missing Si atom near the interface of SiO2 on the polar faces of 4H-SiC, 0.7 Å into the 4H-SiC from interface 1, the Si face, (0001), of 4H-SiC against SiO2, at a site bonded to 3 C + 1 O | TASK (remark: one site in one model; shallow levels aren't counted; the defect moves or rebonds away from this site; includes a wider rearrangement of the stack) | stable charge with the Fermi level at the VBM of 4H-SiC: 2 e | stable charge with the Fermi level at the CBM of 4H-SiC: -3 e
interstitially incorporated H close to where the Al2O3 film meets the 4H-SiC(0001) substrate, 4.9 Å into the amorphous Al2O3 from interface 1, the Si face, (0001), of 4H-SiC against Al2O3, bonded to 1 O at charge +1, bonded to 2 Al at charge -1 | r2SCAN meta-GGA (remark: one site in one model; shallow levels aren't counted; its depth differs with its charge) | stable charge with the Fermi level at the VBM of 4H-SiC: 1 e | stable charge with the Fermi level at the CBM of 4H-SiC: -1 e